| compound | system | theory | remark | result |
|---|---|---|---|---|
| baddeleyite-type hafnium dioxide | (Al_Hf–Y_Hf) defect complex, spin-1/2 center with charge -1 and roughly C1 symmetry | r2SCAN on HSE06 geometries | this charge is never the stable one | total spin-up minus spin-down population of the Al atoms -0.01 electrons; total spin-up minus spin-down population of the Hf atoms -0.02 electrons; total spin-up minus spin-down population of the O atoms 1.02 electrons; total spin-up minus spin-down population of the Y atoms 0.01 electrons |
| SiO2(101) (α-cristobalite, 4.9 single silanols/nm²) | band of the bend of CH bonded to two C and Ru (the 2nd highest in wavenumber of 6 such; one mode per cell) at the reacting site after the step O-H* + RuCpEt(CO)2 → O-Ru(C5H5)(CO)2* + C2H6, slab model with a cell area of 1.6 nm² | rev-vdW-DF2 | such values missed their lab check in r2SCAN+rVV10; the product may have lower forms | harmonic frequency 1241 cm⁻¹ |